Formula; Case; Theory; Magnetic moment summed over the atomic spheres of the MoF at 167.04 fs [μ_B]; Magnetic moment summed over the atomic spheres of the MoF at 219.34 fs [μ_B]
initially bare Mo(100), then modified (added F: 1.3 per nm²); recoil ejection of MoF from the surface, kick along the outward normal to the group MoF as a whole with ligands that it shared with its neighbours, which has 9 Mo-Mo and 1 F-Mo bonds to the surface and whose Mo lies 1.69 Å below the highest atom, 0.79 nm² cell at 0 K, one trajectory after a recoil of 7.926 eV; r²SCAN molecular dynamics; 3.90; 3.92